Compound; Space group; Functional; net spin moment [Bohr magnetons per atom]
orthorhombic cadmium orthogermanate; Imma; hybrid DFT (HSE06); 0.0